Simulation summary

Si-I, Bi-N pair (Bi_Si–N_i), net spin moment: 0 μB for charge +2, 1 μB for charge +1
functional: HISS
remark: such values missed their lab check
relaxation energy in charge state +2, from the equilibrium geometry of charge state +1: 0.19 eV
S (q = +2, from the q = +1 geometry): 8.1
effective vibrational energy ħΩ of the charge +2 state along the +2/+1 configuration coordinate: 23 meV
relaxation energy in charge state +1, from the equilibrium geometry of charge state +2: 0.13 eV
S (q = +1, from the q = +2 geometry): 5.4
effective vibrational energy ħΩ of the charge +1 state along the +2/+1 configuration coordinate: 23 meV